Calculations on Hf3GeO8 (I-42m) with DFT-r2SCAN yield a magnetic moment of 0.0 μB/atom. With DFT-r2SCAN, we obtain for rhombohedral InNi3S2Sn (R-3m) (remark: the magnetic order is undecided) a magnetic moment of 0.0 μB/atom. Calculations on orthorhombic C3Mo2W2 (Pmn21) with DFT-r2SCAN yield a magnetic moment of 0.0 μB/atom. With DFT-HSE06, we obtain for monoclinic Mg10Ni3O16 (Cm) a magnetic moment of 0.0 μB/atom. Calculations on triclinic C8KNa7O16 (P1) with r²SCAN+rVV10 yield a magnetic moment of 0.0 μB/atom. Calculations on orthorhombic CuKS3Zr (Cmcm) with r²SCAN+rVV10 yield a magnetic moment of 0.0 μB/atom. Calculations on trigonal Ge2Rh3 (P-3m1) with DFT-r2SCAN yield a magnetic moment of 0.0 μB/atom. With DFT-HSE06, we obtain for tetragonal bismuth copper oxytelluride (BiCuOTe) (P4/nmm) a magnetic moment of 0.0 μB/atom. Calculations on orthorhombic CdGeS4Sr (Ama2) with r²SCAN+rVV10 yield a magnetic moment of 0.0 μB/atom. With DFT-r2SCAN, we obtain for monoclinic Hf2N6Sr3Th (C2/m) a magnetic moment of 0.0 μB/atom. Calculations on cerium brannerite (CeO6Ti2) with r²SCAN+U yield a magnetic moment of 0.0 μB/atom. With DFT-r2SCAN, we obtain for triclinic O40PbSn4TcTi14 (P-1) a magnetic moment of 0.0 μB/atom.